Calculated properties

formula & space group & case & functional & remark & result \\
\hline
ZnAl$_{4}$GeN$_{6}$ & Cm & neutral Zn$_{Al}$ defect (site 2 of 2), 36-atom cell, from the pure elements & r2SCAN meta-GGA & - & defect formation enthalpy ΔH$_{f}$ 4.67 eV \\
Sc4AsTe3 & I4/mmm & (100) surface, 14.2 Å film & vdW-DF3-opt2 & doubtful: it includes the strain energy of another functional's geometry & surface energy 0.57 J/m² \\
Ga3Al3B2P8 & R3m & As substituting for P (site 1 of 8), 1 in 24 & DFT-LDA & doubtful: it includes the strain energy of another functional's geometry & substitution energy 0.18 eV \\
Ba3NiO5 & I4/mcm & F substituting for O (next to 6 Ba), 1 in 20 & DFT (PBEsol) & - & average DOS within approximately ±0.4 eV of the Fermi level 0.549 states/eV per atom; electron spin polarization in an energy window around E$_{F}$ -19.98 %; M$_{tot}$ per cell 14.96 μ_B; largest atomic spin magnetic moment 1.827 μ_B \\
YTlSeTe & R3m & - & r2SCAN meta-GGA & - & lattice parameter along the a axis 4.292 Å; cell length c 24.31 Å \\
B3 beryllium monosulfide & - & Bi$_{Be}$ defect, 3.7% Bi & BEEF-vdW & doubtful: the moment doesn't fit the electron count, so bands are partly filled on this k-mesh & M$_{tot}$ per cell 0.538 μ_B; largest atomic spin magnetic moment 0.100 μ_B \\
(100)-oriented La$_{2}$Cu$_{2}$O$_{5}$ surface & C2/m & 18.3 Å film & r2SCAN meta-GGA & - & mean distance to the closest neighbouring atom 2.019 Å; film thickness (nucleus to nucleus) 16.61 Å; shortest nearest-neighbor distance 1.872 Å \\
Ga$_{2}$Al$_{2}$B$_{3}$As$_{7}$ & I$\bar{4}$m2 & S$_{As}$ defect (site 1 of 4), 7.14% S & DD-r2SCANH & doubtful: a hybrid seldom loses a moment, so this one has probably kept a false state from its start & calculated widest band gap in the vicinity of the Fermi level 0.849 eV; calculated electronic gap between occupied and empty levels 0.000 eV; M$_{tot}$ per cell 0.000 μ_B; largest atomic spin magnetic moment 0.000 μ_B \\
(11$\bar{2}$0)-oriented BaAgZn$_{2}$ surface & R$\bar{3}$m & 4.5 Å film & r2SCAN meta-GGA & - & surface energy 0.69 J/m² \\
EuHBr & P4/nmm & (100) surface, 8.1 Å film & HISS & - & valence band maximum below the vacuum level 4.55 eV \\
KRuTeO$_{6}$ & P312 & neutral K$_{i}$ defect, 27-atom cell & r2SCAN meta-GGA & not the ground state & M$_{tot}$ per cell 8 μ_B; largest atomic spin magnetic moment 1.673 μ_B \\
Y$_{3}$ZnAl$_{2}$ & P4/mmm & Si$_{Al}$ defect, 1 in 8 & WC & - & average DOS within approximately ±0.4 eV of the Fermi level 0.572 states/eV per atom \\